{"compound": "Ag5Mg5Sr2", "space_group": "Pmmm, no. 47", "method": "WC", "density of states within about 0.4 eV of the Fermi level [states/eV per atom]": 0.498}
{"compound": "Y3Pt12Ga", "space_group": "P4/mmm", "method": "optPBE-vdW", "density of states within about 0.4 eV of the Fermi level [states/eV per atom]": 0.632}
{"compound": "Cu2Rh3Y", "space_group": "P6/mmm, no. 191", "system": "La substituting for Y (La(Y)), 1 in 6", "method": "r²SCAN", "density of states within about 0.4 eV of the Fermi level [states/eV per atom]": 0.887}
{"compound": "InSSeZr", "space_group": "R3m, no. 160", "system": "Hf substituting for Zr (Hf(Zr)), 1 in 7", "method": "rev-vdW-DF2", "remark": "doubtful: the cells may differ in a second way, such as a distortion that only some of them made, so their differences needn't come from the stated change", "density of states within about 0.4 eV of the Fermi level [states/eV per atom]": 0.395}
{"compound": "Y2Pt3CuGa4", "space_group": "P-4m2", "system": "neutral Cu-on-Pt antisite (5-fold site), 30-atom cell", "method": "HSE12s", "density of states within about 0.4 eV of the Fermi level [states/eV per atom]": 0.429}
{"compound": "SSe7TaW3", "space_group": "Cm, no. 8", "method": "r²SCAN+D3(BJ)", "density of states within about 0.4 eV of the Fermi level [states/eV per atom]": 0.244}
{"compound": "BaGe2Rh3", "space_group": "P6/mmm, no. 191", "system": "Y substituting for Ba (Y(Ba)), 1 in 6", "method": "vdW-DF3-opt1", "density of states within about 0.4 eV of the Fermi level [states/eV per atom]": 0.364}
{"compound": "Br3Cl3Ti2", "space_group": "P-62m, no. 189", "system": "neutral Cl self-interstitial (Cl(i)), 24-atom cell", "method": "rev-vdW-DF2", "density of states within about 0.4 eV of the Fermi level [states/eV per atom]": 0.567}
{"compound": "Hf2Se7Te3Zr3", "space_group": "P1, no. 1", "system": "P substituting for Se (P(Se)) (site 4 of 7), 1 in 14", "method": "rVV10", "density of states within about 0.4 eV of the Fermi level [states/eV per atom]": 0.185}
{"compound": "TaMo3Se6Te2", "space_group": "P-6m2", "system": "In substituting for Mo (site 1 of 2), 1 in 12", "method": "r²SCAN-L", "remark": "doubtful: the cells may differ in a second way, such as a distortion that only some of them made, so their differences needn't come from the stated change", "density of states within about 0.4 eV of the Fermi level [states/eV per atom]": 0.422}
{"compound": "Al3MgRu2", "space_group": "P4/mmm, no. 123", "system": "Cu substituting for Mg (Cu(Mg)), 1 in 9", "method": "HISS", "remark": "doubtful", "density of states within about 0.4 eV of the Fermi level [states/eV per atom]": 0.170}
{"compound": "Nb2AlC MAX phase", "space_group": "P63/mmc", "system": "Ag substituting for Al, 25% Ag", "method": "r²SCAN", "density of states within about 0.4 eV of the Fermi level [states/eV per atom]": 0.396}
{"compound": "BrClCuO2Sr2", "space_group": "I4mm, no. 107", "method": "HSE", "density of states within about 0.4 eV of the Fermi level [states/eV per atom]": 0.096}
{"compound": "In3PtSc4", "space_group": "P4/mmm, no. 123", "method": "HSE", "density of states within about 0.4 eV of the Fermi level [states/eV per atom]": 0.558}
{"compound": "Cr3Si-type Mo3Sn", "system": "Si substituting for Sn (Si(Sn)), 1 in 8", "method": "mBEEF", "density of states within about 0.4 eV of the Fermi level [states/eV per atom]": 0.548}
{"compound": "B3Fe7", "space_group": "P6_3mc, no. 186", "method": "OFR2", "density of states within about 0.4 eV of the Fermi level [states/eV per atom]": 0.679, "spin polarisation near the Fermi level [%]": -35.53, "largest spin moment on one atom [μB]": 2.277}
{"compound": "GaIrMnRu", "space_group": "R3m, no. 160", "system": "neutral antisite Ir on the Ga sublattice (Ir(Ga)), 32-atom cell", "method": "r²SCAN", "density of states within about 0.4 eV of the Fermi level [states/eV per atom]": 0.575, "spin polarisation near the Fermi level [%]": -5.96, "net spin moment of the cell [μB]": 0.712, "largest spin moment on one atom [μB]": 3.585}
{"compound": "W2B", "space_group": "I4/mcm", "system": "Se substituting for B, 1 in 8", "method": "HSEsol", "density of states within about 0.4 eV of the Fermi level [states/eV per atom]": 0.424}
{"compound": "ScPt7", "space_group": "Fm-3m", "system": "neutral Pt vacancy (next to 12 Pt), 32-atom cell", "method": "GGA-PBEsol", "density of states within about 0.4 eV of the Fermi level [states/eV per atom]": 1.029}
{"compound": "Zr4P3S", "space_group": "R-3m", "system": "neutral S vacancy, 32-atom cell", "method": "GGA-PBEsol", "density of states within about 0.4 eV of the Fermi level [states/eV per atom]": 0.479}
{"compound": "Hf3S4Te2", "space_group": "P-3m1, no. 164", "method": "r²SCAN", "density of states within about 0.4 eV of the Fermi level [states/eV per atom]": 0.192}
{"compound": "B2 VRu", "space_group": "Pm-3m", "method": "WC", "density of states within about 0.4 eV of the Fermi level [states/eV per atom]": 1.687}
{"compound": "Mn5Si3-type Zr5Si3", "space_group": "P63/mcm", "system": "Bi substituting for Zr (8-fold site), 5% Bi", "method": "GGA-PBEsol", "density of states within about 0.4 eV of the Fermi level [states/eV per atom]": 0.578}
{"compound": "Nb2W3Mo2", "space_group": "R-3m", "system": "neutral W vacancy (next to 1 Mo, 3 Nb and 4 W), 28-atom cell", "method": "r²SCAN+SOC", "density of states within about 0.4 eV of the Fermi level [states/eV per atom]": 0.578}